First-principles data

DFT-HSE06 run on 4H-SiC (space group P63mc), interstitial C next to interstitial H, 4H polytype, charge 0, spin 1/2, about Cs symmetry, nucleus: C with 4 Si at 1.85 to 1.91 Å, 2.75 Å from the atom with the most spin, mean of 2 alike finished: isotropic ¹³C hyperfine coupling constant = 29.5 MHz, ¹³C anisotropic hyperfine parameter b (A∥ = a + 2b) = 2.91 MHz, N↑ − N↓ in the atom's Voronoi cell = 0.029 electrons, Ns↑ − Ns↓ in the atom's PAW sphere = 0.004 electrons, p contribution to the site's PAW-sphere spin magnetisation = 0.013 electrons
ωB97X-D3(BJ) run on gaseous AlFCl2, name: dichlorofluoroaluminium finished: stockholder (Hirshfeld) charge on Al = 0.64 e, stockholder (Hirshfeld) charge on F = -0.29 e, per-atom Cl Hirshfeld charge = -0.18 e
r2SCAN + Boltzmann transport with electron-phonon scattering run on CsCl-type RuSi (space group Pm-3m) (remark: this method missed its lab check on Hall coefficients for a constant mean free path) finished: low-field ordinary Hall constant at 295 K (positive if hole-like) = 3.77 ×10⁻¹⁰ m³/C, 295 K carrier Hall mobility (phonon scattering only) = 88 cm2/V·s
DFT-HSE06 run on α-quartz SiO2 (space group P3221), interstitial Cu paired with a C substitutional on O, charge +1, spin 1, about C1 symmetry, nucleus: Si with 3 O at 1.61 to 1.62 Å and 1 C at 1.79 Å, 1.79 Å from the atom with the most spin (remark: the ground state is unsure; the isotropic part lacks core polarization) finished: Fermi-contact hyperfine coupling a for silicon-29 = 21.6 MHz, ²⁹Si dipolar hyperfine coupling T (A∥ = a_iso + 2T) = -1.16 MHz
a collision-limit estimate on ωB97M(2)//PBE0-D3(BJ) run on the gas-phase reaction SMe → S + Me (remark: not checked against measurements) finished: log10(k∞,max/s⁻¹) at 200 °C = -17.5, log10(k∞,max/s⁻¹) at 300 °C = -11.6, log10(k∞,max/s⁻¹) at 400 °C = -7.4
r2SCAN+rVV10 run on ML SnS (SnS structure), at +4% strain along the armchair axis with the other axis held, in a form with the cell's two metals shifted opposite ways, on the polar form's lattice (remark: not checked against measurements) finished: ΔE vs. the polar structure = 103.07 meV per 4-atom cell
rev-vdW-DF2 run on CHCO* → CH* + CO* on Rh(211) (remark: not checked against measurements) finished: reaction energy at infinite separation of the adsorbed species = -0.80 eV
DFT-HSE06 run on β-Si3N4 (space group P63/m), Mg on Si's site next to a vacancy of N, charge 0, spin 1/2, on the N site with 3 Si at a mean 1.73 Å, about Cs symmetry, nucleus: N with 3 Si at 1.69 to 1.75 Å, 1.69 Å from the atom with the most spin (remark: this charge is never the stable one) finished: smallest-magnitude principal value of the ¹⁴N hyperfine tensor = 14.7 MHz, intermediate-magnitude principal value of the ¹⁴N hyperfine tensor = 14.9 MHz, largest-magnitude principal value of the ¹⁴N hyperfine tensor = 24.7 MHz, core contribution to A_iso(¹⁴N) = -2.95 MHz
r2SCAN with HSE06 band edges run on B3 AlAs, Bi substitutional on As, μi = μi(pure element) for every species (remark: not checked against measurements) finished: formation energy with the Fermi level at midgap = 1.79 eV, preferred defect charge q with the electron chemical potential at mid-gap = 0.00 e
optB86b-vdW run on an antiparallel bilayer of PtSe2 in AbC AcB stacking, sites lettered from the bottom, anions in capitals (remark: not checked against measurements) finished: Δφ (electrostatic potential in vacuum, above minus below) = 84.3 mV, interlayer shear frequency ωS in the rigid-layer model = 18.2 1/cm, rigid-layer compressional mode frequency = 27.4 1/cm, mean on-site electrostatic potential of the top layer with respect to that of the bottom layer = 71.7 mV
ωB97M-V//ωB97X-D3(BJ) run on the gas-phase dissociation Rh(EtCp)(C2H4)2⁺ → Rh(C2H4)2⁺ + EtCp (remark: not checked against measurements; a ground state's spin is unsure) finished: energy change on dissociation at 0 K = 3.67 eV
r2SCAN+rVV10 run on (001)-oriented freestanding β-Ga2O3 (C2/m) film 5 cation layers thick, indexed with a = 12.2 Å, b = 3.0 Å, c = 5.8 Å, no adsorbates (remark: the same calculation in HSE06 missed its lab check; the k-mesh can miss a band edge) finished: bulk-referenced ionization potential on the side with the higher vacuum level = 8.59 eV, bulk-referenced ionization potential on the side with the lower vacuum level = 8.44 eV